Within r2SCAN+rVV10, a surface Hf atom (bonded to 5 O and N, and to N of the adsorbate; 1.1 Å below the adsorbate-free surface's top heavy atom) beside intact adsorbed Hf(NMe2)4 on aminated monoclinic HfO2(001) (bridging NH2: 3.8 nm⁻², bridging OH: 3.8 nm⁻²) (adsorbate coverage of 0.95 per nm²) (remark: the surface is metastable, as it has a lower form; at best metastable, as a reacted form is lower) is found to have a shortest Hf–O bond length of 2.07 Å, a longest Hf–O bond length of 2.30 Å, a Hf–N bond length of 2.21 Å and a Hf(surface)-N(adsorbate) bond distance of 2.39 Å.